{"formula": "ordered CdS0.5Te0.5", "sg": "No. 8", "xc": "PET-OMat-S (machine-learned potential)", "cell volume per atom [Å^3/atom]": 31.0}
{"formula": "AuCuIn2Sn4", "sg": "P-3m1", "case": "-1.6% biaxial strain in the (10-10) plane", "xc": "DFT (PBEsol)", "cell volume per atom [Å^3/atom]": 24.1}
{"formula": "ZrLi", "sg": "P4/nmm", "xc": "DFT (PBE)", "electronic DOS in a window of about ±0.2 eV centered on the Fermi energy [states/eV per atom]": 0.718, "Fermi velocity averaged over the Fermi surface [10⁵ m/s]": 2.583}
{"formula": "Nb2CB", "sg": "No. 166", "case": "on the lattice of Mo2CB", "xc": "DFT (PBE)", "electronic DOS in a window of about ±0.2 eV centered on the Fermi energy [states/eV per atom]": 0.373, "Fermi velocity averaged over the Fermi surface [10⁵ m/s]": 5.201}